Computed values

| Formula | System | Functional | Remark | Result |
|---|---|---|---|---|
| O vacancy next to 2 substitutional N on 2 neighboring O sites, near the interface of amorphous HfO2 on amorphous SiO2 | within non-crystalline HfO2, 0.3 Å from interface no. 1 | DFT-HSE06 | one site in one model; involves a charge at which two N have bonded as N2 or its anion | net magnetic moment (spin only) in charge state +3 1 μB; largest atomic Hirshfeld spin population, on N, charge state +3 0.42 μB |
| a-La2O3/a-HfO2 interface with a nearby oxygen vacancy | 3-coordinated site (all Hf) in amorphous HfO2, 4.1 Å away from interface 2 | DFT-HSE06 | one site in one model | net magnetic moment (spin only) in charge state +1 1 μB; minimum hafnium–hafnium separation across the vacancy in the +1 charge state 3.55 angstrom; largest atomic Hirshfeld spin population, on Hf, charge state +1 0.28 μB |
| P on Si's site with added H near the interface of HfO2/SiO2 on Si(001) | 3.1 Å beneath the top (001) surface of Si in contact with SiO2, interface 1 | DFT-HSE06 | one site in one model | net magnetic moment (spin only) in charge state +1 1 μB; largest atomic Hirshfeld spin population, on P, charge state +1 0.31 μB |
| single arsenic vacancy near the interface of fully strained In0.5Al0.5As on (001)-oriented In0.5Ga0.5As | distance into In0.5Al0.5As from interface 1: 5.1 Å, first coordination shell of 2 Al and 2 In | DFT-HSE06 | one site in one model; the defect moves or rebonds away from this site | net magnetic moment (spin only) in charge state -3 0.00 μB; smallest Al-In spacing across the vacancy for defect charge -3 2.67 angstrom |
| interstitial H near SiO2-covered polar faces of Al0.25Ga0.75N | within amorphous SiO2, 1.5 Å from interface 1 (Al0.25Ga0.75N (0001), metal face, against SiO2), bonding to 1 N for Q = +1 and to 1 Al for Q = -1 | DFT-HSE06 | one site in one model; the H stays a proton, with its electrons on the stack's own atoms | net magnetic moment (spin only) in charge state 0 1 μB; shortest bond length of the H atom, to O, charge state 0 1.027 angstrom; IAO charge of the H atom, charge state 0 0.33 e; largest atomic Hirshfeld spin population, on Al, charge state 0 0.41 μB |
| N_O near the a-Al2O3/a-InGaZnO4 interface | site in the amorphous InGaZnO4 film, 6.6 Å off interface 2, bonds to 2 gallium, 1 indium and 1 zinc | DFT-HSE06 | one site in one model; its depth differs with its charge | net magnetic moment (spin only) in charge state +1 0.00 μB; shortest bond length of the N atom, to O, charge state +1 1.477 angstrom; IAO charge of the N atom, charge state +1 -0.74 e |
| oxygen vacancy with added chlorine near the interface between Al2O3 and (001) silicon | a-Al2O3 region, 0.2 Å from interface 1 (top face of Si(001) facing Al2O3) | DFT-HSE06 | one site in one model | net magnetic moment (spin only) in charge state 0 1 μB; shortest bond length of the Cl atom, to Al, charge state 0 2.186 angstrom; IAO charge of the Cl atom, charge state 0 -0.27 e; largest atomic Hirshfeld spin population, on Si, charge state 0 0.42 μB |
| vacant As site near the boundary between Al2O3 and In0.5Ga0.5As(110) | d = 9.1 Å from interface 2 on the In0.5Ga0.5As side, lower In0.5Ga0.5As (110) face contacting Al2O3, 2×Ga + 2×In coordination | DFT-HSE06 | one site in one model | net magnetic moment (spin only) in charge state +2 1 μB; minimum indium–indium separation across the vacancy in the +2 charge state 4.04 angstrom; largest atomic Hirshfeld spin population, on In, charge state +2 0.25 μB |